Calculated properties

formula, symmetry, system, functional, result
corundum-type titanium sesquioxide, -, +1% isotropic strain within the (10-10) plane, DFT-PBE, total energy per atom referenced to zero strain 2.036 meV atom⁻¹; mean biaxial stress (tension positive) 3.254 GPa
SnZn3Hf4O12, Im-3, -, HSE06@PBE, calculated bandgap energy 4.80 eV
VMnSb2Br2, Pm, -, DFT-PBEsol, "theoretical density 5.947 g/cc; ⟨dNN⟩ 2.513 Å; lattice parameter a 6.464 Å; unit-cell parameter b 3.286 Å; c-axis length 6.730 Å; ∠(a, c) of the conventional cell 95.94 degrees"
ordered AgBr0.75Cl0.25, Pm-3m, -, DFT-PBE, heat of formation -0.40 eV per atom